Na8Rb2Cs2AsP3 (space group Fmm2, #42) by SevenNet-0 (machine-learned potential) (remark: doubtful: it relaxed to a cell whose proportions differ from the given one's by over 8%) → formation energy -0.29 eV/atom
rock-salt AlN by r²SCAN → lattice constant a 4.034 Å [experimental value: a = 4.045 Å (rock-salt (B1), X-ray powder diffraction)]